Crystal & Space group & Theory & Remark & Formation energy per atom [eV/atom] \\
\hline
PtS2Se2Sn & P3m1, trigonal & LDA & doubtful: it relaxed to a cell whose proportions differ from the given one's by over 8% & -0.4 \\
Si2Ta2Zr & P4/mbm, tetragonal & r²SCAN & - & -0.7 \\
As2Bi2HgIn & Pm, monoclinic & HSE06 & - & 0.1 \\
GePSc4Se2 & P2/m, monoclinic & PBEsol & - & -1.5 \\
BrClFr2K2O & I4mm, tetragonal & PBEsol & - & -1.5 \\
Pb4Se3Te & R-3m & r2SCAN+rVV10 & - & -0.6 \\
Cu2MgSSe3Sn & Cm, monoclinic & HSE06 & - & -0.7 \\
CRhV2 & R-3m, rhombohedral & mBEEF & doubtful: it includes the strain energy of another functional's geometry & -0.5 \\
ordered MgS0.5Se0.5 & I-42d, tetragonal & r²SCAN & - & -1.6 \\
RaGa2H6 & R3m & rVV10 & - & -0.1 \\
CsRbPbZn2S4 & Cm & PET-OMAD-S (machine-learned potential) & - & -0.9 \\
HfNb3Ru2N6 & P3m1 & PBEsol & - & -0.6 \\